DFT results

[HSE06+D3] In2S2Se (R-3m), using the Sb2S2Se cell parameters: elastic stiffness c33 = 1.94 GPa, elastic stiffness c44 = 3.47 GPa, polycrystalline Poisson's ratio ν (Hill average) = 0.207
[r²SCAN] Sc3Pd2Al4 (P-6), on the lattice of Sc3Pd2In4: elastic stiffness c33 = 80.88 GPa, elastic stiffness c44 = 59.16 GPa, polycrystalline Poisson's ratio ν (Hill average) = 0.188, longitudinal wave velocity of the polycrystalline aggregate = 5.172 km s⁻¹, speed of sound (shear waves, polycrystal) = 3.207 km s⁻¹, elastic Debye temperature θ_D = 385.2 K
[rev-vdW-DF2] Y2SSe2 (R3m), on the lattice of Bi2SSe2: elastic stiffness c33 = 25.36 GPa, elastic stiffness c44 = 5.76 GPa, polycrystalline Poisson's ratio ν (Hill average) = 0.259
[GGA-PBEsol] Cs5AgO2Te (P4/mmm): elastic stiffness c33 = 40.18 GPa, elastic stiffness c44 = 5.27 GPa, polycrystalline Poisson's ratio ν (Hill average) = 0.329, longitudinal wave velocity of the polycrystalline aggregate = 2.582 km s⁻¹, speed of sound (shear waves, polycrystal) = 1.305 km s⁻¹, elastic Debye temperature θ_D = 129.8 K
[r²SCAN] Ti2Al2WRu3 (P4mm): elastic stiffness c33 = 272.9 GPa, elastic stiffness c44 = 92.84 GPa, polycrystalline Poisson's ratio ν (Hill average) = 0.324, longitudinal wave velocity of the polycrystalline aggregate = 5.969 km s⁻¹, speed of sound (shear waves, polycrystal) = 3.044 km s⁻¹, elastic Debye temperature θ_D = 418.1 K
[r²SCAN] Sr2ZrTiN4 (P4mm): elastic stiffness c33 = 178.2 GPa, elastic stiffness c44 = 55.20 GPa, polycrystalline Poisson's ratio ν (Hill average) = 0.313
[vdW-DF-cx] LiRhSe2 (P-3m1), under an applied pressure of 4 GPa: elastic stiffness c33 = 95.04 GPa, elastic stiffness c44 = 54.01 GPa, polycrystalline Poisson's ratio ν (Hill average) = 0.286, longitudinal wave velocity of the polycrystalline aggregate = 4.758 km s⁻¹, speed of sound (shear waves, polycrystal) = 2.604 km s⁻¹, elastic Debye temperature θ_D = 335.6 K
[r²SCAN] BaTa4O6 (P4/mmm): elastic stiffness c33 = 339.5 GPa, elastic stiffness c44 = 113.3 GPa, polycrystalline Poisson's ratio ν (Hill average) = 0.245, longitudinal wave velocity of the polycrystalline aggregate = 6.016 km s⁻¹, speed of sound (shear waves, polycrystal) = 3.497 km s⁻¹, elastic Debye temperature θ_D = 490.6 K
[HSE] Mg3Al2S6 (R3): elastic stiffness c33 = 80.89 GPa, elastic stiffness c44 = 19.50 GPa, polycrystalline Poisson's ratio ν (Hill average) = 0.291, longitudinal wave velocity of the polycrystalline aggregate = 5.788 km s⁻¹, speed of sound (shear waves, polycrystal) = 3.143 km s⁻¹, elastic Debye temperature θ_D = 367.1 K
[GGA-PBEsol] zinc orthogermanate (I-42d): elastic stiffness c33 = 142.6 GPa, elastic stiffness c44 = 57.29 GPa, polycrystalline Poisson's ratio ν (Hill average) = 0.348, longitudinal wave velocity of the polycrystalline aggregate = 5.505 km s⁻¹, speed of sound (shear waves, polycrystal) = 2.654 km s⁻¹, elastic Debye temperature θ_D = 387.8 K
[GGA-PBEsol] magnesium boronitride (P4/mmm): elastic stiffness c33 = 269.0 GPa, elastic stiffness c44 = 21.44 GPa, polycrystalline Poisson's ratio ν (Hill average) = 0.313, longitudinal wave velocity of the polycrystalline aggregate = 8.228 km s⁻¹, speed of sound (shear waves, polycrystal) = 4.293 km s⁻¹, elastic Debye temperature θ_D = 650.1 K
[GGA-PBEsol] ScPd6Te (P4/mmm): elastic stiffness c33 = 217.3 GPa, elastic stiffness c44 = 67.81 GPa, polycrystalline Poisson's ratio ν (Hill average) = 0.343, longitudinal wave velocity of the polycrystalline aggregate = 4.779 km s⁻¹, speed of sound (shear waves, polycrystal) = 2.337 km s⁻¹, elastic Debye temperature θ_D = 311.8 K
[r²SCAN] CdGeCl6 (R-3): elastic stiffness c33 = 70.64 GPa, elastic stiffness c44 = 19.98 GPa, polycrystalline Poisson's ratio ν (Hill average) = 0.269, longitudinal wave velocity of the polycrystalline aggregate = 3.931 km s⁻¹, speed of sound (shear waves, polycrystal) = 2.211 km s⁻¹, elastic Debye temperature θ_D = 256.6 K
[r²SCAN] RhAg7 (Fm-3m): elastic stiffness c33 = 140.8 GPa, elastic stiffness c44 = 49.58 GPa, maximum zone-centre phonon frequency ω_max of the modelled cell = 182.0 1/cm, polycrystalline Poisson's ratio ν (Hill average) = 0.374, longitudinal wave velocity of the polycrystalline aggregate = 3.898 km s⁻¹, speed of sound (shear waves, polycrystal) = 1.747 km s⁻¹
[GGA-PBEsol] MoV2N (P4/nmm) (remark: doubtful): elastic stiffness c33 = 418.2 GPa
[GGA-PBEsol] BaB2GeO6 (R-3): elastic stiffness c33 = 119.2 GPa, elastic stiffness c44 = 34.58 GPa, polycrystalline Poisson's ratio ν (Hill average) = 0.317, longitudinal wave velocity of the polycrystalline aggregate = 6.319 km s⁻¹, speed of sound (shear waves, polycrystal) = 3.269 km s⁻¹, elastic Debye temperature θ_D = 480.2 K